## Na2CaHfS4 (P2/m)
r²SCAN results
electron m* (∥ b): 0.28 m₀
electron effective mass me* at 2° to [101]: 1.0 m₀
effective electron mass m*e (∥ [10−1]): 7.1 m₀

## Bi2MnCrO6 (P1)
r2SCAN+U results
conduction-band effective mass at 10° from the a axis: 0.66 m₀
me* at 10° from b: 0.73 m₀
electron m* at 2° relative to the a–b plane normal: 14 m₀

## Ba2WF8 (C2/m)
r2SCAN+U results
electron effective mass along c: 12 m₀

## Na2LiPS4 (I-42m)
r²SCAN results
effective mass of electrons in the (001) plane: 0.61 m₀
electron effective mass along c: 0.83 m₀

## K3NaVCl6 (R-3c)
r2SCAN+U+rVV10 results
effective mass of electrons in the (001) plane: 16 m₀
electron effective mass along c: 17 m₀

## MoO2(HPO4)·H2O (P2_1/m)
r2SCAN+rVV10 results
electron m* (∥ b): 1.2 m₀
electron effective mass me* at 8° to [101]: 9.1 m₀
electron effective mass me* at 5° to [10−1]: 21 m₀

## Ba3Ho2Cu2PtO10 (C2/m)
r²SCAN results
me*[100]: 16 m₀
electron m* (∥ b): 18 m₀

## Tl4Pm3BiS8 (R-3m)
r2SCAN+rVV10 results
effective mass of electrons in the (001) plane: 0.47 m₀
electron effective mass along c: 0.35 m₀

## YB12H12 (C2/c)
r²SCAN results
electron m* (∥ b): 0.66 m₀
me*[100]: 2.2 m₀

## minrecordite (CaZn(CO3)2)
r²SCAN results
effective mass of electrons in the (001) plane: 0.82 m₀
electron effective mass along c: 2.2 m₀

## Hf2ON2 (P1)
r²SCAN results
electron effective mass me* at 21° to [110]: 0.62 m₀
electron effective mass me* at 6° to [1−11]: 0.68 m₀
electron effective mass me* at 15° to [011]: 0.74 m₀

## RuTe8Cl2 (C2/c)
r2SCAN+rVV10 results
conduction-band effective mass at 6° from the a axis: 0.28 m₀
electron m* at 6° relative to the a–b plane normal: 0.69 m₀
electron m* (∥ b): 6.6 m₀